First-principles data

We ran transition-state theory on HSE06-D3(BJ)//r2SCAN+rVV10 on the reaction O-[C3H9Si]* + Ru(EtCp)(dmpd) → O-Ru(EtCp)* + [C3H9Si]dmpd (Ru(EtCp)(dmpd) = (2,4-dimethylpentadienyl)(ethylcyclopentadienyl)ruthenium) at a full inhibitor layer of (dimethylamino)trimethylsilane (bound by SiMe3(NMe2) + H* → SiC3H9* + C2H7N; 2.8 per nm²) on amorphous SiO$_{2}$ surface with an OH density of 4.1 nm⁻² (in-plane cell area 1.45 nm², pressure of the gas 10 Pa) (remark: not checked against measurements; from a constrained structure, not a true saddle; one patch of a glass that a learned potential made; the slab has a lower form; with estimated vibrations) and found that its log10 of the rate constant of the reaction from the adsorbed state in s⁻¹ (250 °C) is -26.7.
When the reaction N-H* + MoO2Cl2 → N-MoO2Cl* + HCl at a full inhibitor layer of benzotriazole (bound by benzotriazole + NH2* → C6H4N3* + NH3; 3.4 per nm²), less one molecule per cell, on amorphous Si3N4 with 4.3 NH2 and 4.3 NH per nm² (1.16 nm² cell, gas at 10 Pa) is calculated with transition-state theory on rev-vdW-DF2//r2SCAN+rVV10 (remark: not checked against measurements; its edge-sharing tetrahedra may be unusually reactive; one patch of a glass that a learned potential made; the slab has a lower form; with estimated vibrations), the log10 of the rate constant of the reaction from the adsorbed state in s⁻¹ (400 °C) is 2.2.